First-principles data

Cr on Si's site at the Si core of the basal 30° Shockley partial in SiC in P63mc (4H polytype, Burgers vector 1/3⟨1-100⟩, line along ⟨11-20⟩, glide plane (0001), core structure: glide set, with its core atoms paired along the line, one defect per 12.3 Å of line) was studied in HSE06 on r2SCAN geometries (remark: the same calculation in r2SCAN missed its lab check in Si), where its binding energy to the dislocation (positive if they attract, Fermi level 0.72 eV above the valence band) equals 0.69 eV and its binding energy to the dislocation (positive if they attract, Fermi level 2.96 eV above the valence band) equals 0.96 eV.